DFT results

## molybdenum (Mo) (space group #229), vacancy-assisted diffusion of substitutional chromium on molybdenum sites, path: the lowest for long-range travel
PBEsol results
remark: a rival form or path lies close; this method missed its lab check
lowest eigenvalue of the saddle-point elastic dipole tensor relative to the orientation-averaged ground state (positive for lattice expansion): -4.6 eV
intermediate principal value of the saddle-point elastic dipole tensor relative to the orientation-averaged ground state (positive = expansive): 2.2 eV
ΔP_max, largest principal elastic dipole of the transition state after subtracting the orientation-averaged ground-state dipole (positive for dilatation of the crystal): 2.6 eV